We ran r2SCAN meta-GGA on lanthanum scandium silver fluoride (LaScAg$_2$F$_8$) [I4/mmm, #139] (remark: doubtful: the cell and its end members may not have kept one structure) and found that its energy of mixing from LaAgF4 and ScAgF4 in the P4/mmm structure is 14.03 meV/atom.